Computed values

- CaLa2NiPt8 (#166): r²SCAN ⟨q_Bader⟩(Ca) 1.48 e, ⟨q_Bader⟩(La) 1.57 e, ⟨q_Bader⟩(Ni) 0.05 e, ⟨q_Bader⟩(Pt) -0.58 e
- CaAg6In6 (#71): r²SCAN C_abs/V of a small sphere in water (400–700 nm) 13 μm²/μm³, C_abs/V of a small sphere in water (700–1350 nm) 2.9 μm²/μm³
- Lu3BiSn4O14 (#166): r²SCAN heat of formation -2.50 eV per atom
- SrCa2MnCl8 (P2/m): r2SCAN+U+rVV10 local magnetic moment on Mn 4.51 μB